| Crystal | Space group | Case | Functional | Remark | Result |
|---|---|---|---|---|---|
| Ga<sub>5</sub>Al<sub>2</sub>As<sub>5</sub>Sb<sub>2</sub> | No. 160 | - | HSE06 | - | computed band gap 0.40 eV |
| Mo-Pt-Ga compound MoPtGa | No. 65 | - | PBEsol | - | density of states N(E) averaged over approximately E<sub>F</sub> ± 0.2 eV 0.598 states/eV per atom |
| Na2BaSrB2O6 | Cm | +2% biaxial strain in the (100) plane, other dimensions held | HSE06 | - | mean NN distance 1.763 Å; shortest bond length from Ba to its first coordination sphere 2.730 Å; maximum first-shell Ba–neighbour separation r<sub>max</sub> 3.491 Å |
| Ca-Ag-Pd-Al compound Ca<sub>2</sub>AgPd<sub>3</sub>Al<sub>4</sub> | No. 115 | - | r2SCAN | - | formation energy per atom -0.66 eV atom⁻¹ |
| Ba<sub>2</sub>Ni<sub>3</sub>Sb<sub>2</sub>O<sub>2</sub> | No. 139 | - | rMS-RPBEl | doubtful | maximum local spin moment 0.855 μB |
| KGaBr<sub>6</sub> (potassium gallium bromide) | No. 1 | -1% uniaxial strain along [001] | r2SCANh | - | computed minimum direct band gap 3.233 eV |
| ZrAg3S4 | P-43m | - | r2SCAN | - | ν<sub>VRH</sub> 0.334; longitudinal acoustic velocity (polycrystalline average) 3.047 km s⁻¹; transverse sound velocity v<sub>t</sub> of the polycrystalline aggregate 1.520 km s⁻¹; Debye temperature derived from elastic moduli 166.6 K |
| Ti<sub>3</sub>VC<sub>2</sub>P<sub>2</sub> | No. 164 | +3.6% uniaxial strain along [0001] | r2SCAN-L | - | density of states N(E) averaged over approximately E<sub>F</sub> ± 0.4 eV 0.471 states/eV per atom |